Zr3TiSe8 (#166) by rVV10 => compression modulus 34 GPa
PdAuAgCu (#119) by PET-OMat-S (machine-learned potential) => compression modulus 129 GPa
Ga2SnS (#122) by GGA-PBEsol => compression modulus 51 GPa
Co2Zn2Si (#164) by MACE-MPA-0 (machine-learned potential) => compression modulus 143 GPa
LiTaOsGe (#216) by WC => compression modulus 200 GPa
Ta4Cr3 (P6/mmm) by PET-OMat-S (machine-learned potential) => compression modulus 222 GPa
Mg2SnGeO6 (#146) by rigid-ion Morse (force field) => compression modulus 165 GPa
CoNiB2 (Amm2) by HSE => compression modulus 309 GPa
Sc6HfZrCu4 (I4/mmm) by PET-OMat-S (machine-learned potential) => compression modulus 80 GPa
Tl2Te5 (#87) by GGA-PBEsol => compression modulus 19 GPa
Be4Te3O (#215) by GFN1-xTB (tight binding) => compression modulus 79 GPa
VWN2 (#25) by GGA-PBEsol => compression modulus 380 GPa
YAgSe2 (#164) by GGA-PBEsol => compression modulus 68 GPa
CdHg4SSeTe3 (#8) by GGA-PBEsol => compression modulus 46 GPa
ZrAg2In (#99) by GGA-PBEsol => compression modulus 109 GPa
Mg2Ge3O8 (#12) by SevenNet-l3i5 (machine-learned potential) => compression modulus 138 GPa
YScCd (#107) by HSEsol => compression modulus 61 GPa
ScCuMnGe2 (#119) by HSE (remark: doubtful) => compression modulus 94 GPa
PtAuAgZn (#99) by GGA-PBEsol => compression modulus 165 GPa
ZrTa3C4 (I4/mmm) by SevenNet-l3i5 (machine-learned potential) => compression modulus 298 GPa
Lu2ZrInO (#123) by GGA-PBEsol => compression modulus 110 GPa
AlY2Sc (#123) by PET-MAD-S 1.6 (machine-learned potential) (remark: doubtful: it relaxed to a cell whose proportions differ from the given one's by over 8%) => compression modulus 51 GPa
La2Al2TeSe3 (#6) by GGA-PBEsol => compression modulus 62 GPa
TaNi2Si2 (#139) by PET-OMat-S (machine-learned potential) => compression modulus 198 GPa
Mo3Sn (#123) by HSE => compression modulus 235 GPa
YZn5Sb (#123) by SevenNet-0 (machine-learned potential) => compression modulus 55 GPa
TiV3Ru4 (#123) by MACE-MPA-0 (machine-learned potential) => compression modulus 228 GPa
CaSnTeO6 (#149) by optPBE-vdW => compression modulus 97 GPa
K2InBiI6 (#148) by GGA-PBEsol => compression modulus 13 GPa
Co5Al3 (#229) by EAM (force field) => compression modulus 158 GPa
Ca2CdSO6 (#148) by PET-OMat-S (machine-learned potential) => compression modulus 125 GPa
pyrochlore Lu2Zr2O7 by GGA-PBEsol => compression modulus 178 GPa